| Compound | Case | Method | Remark | Calculated E_CBM − E_VBM at -2 V/nm [eV] | Calculated E_CBM − E_VBM at -1 V/nm [eV] | Calculated E_CBM − E_VBM at -0.4 V/nm [eV] | Calculated E_CBM − E_VBM at 0 V/nm [eV] | Calculated E_CBM − E_VBM at 0.4 V/nm [eV] | Calculated E_CBM − E_VBM at 1 V/nm [eV] |
|---|---|---|---|---|---|---|---|---|---|
| CuInP2S6-type monolayer of CuBiP2Se6 in its polar form | polarization up, applied field D/ε0 normal to the layer, positive upward, frozen atoms | GGA-PBEsol | not checked against measurements | 1.256 | 1.263 | 1.267 | 1.270 | 1.273 | 1.277 |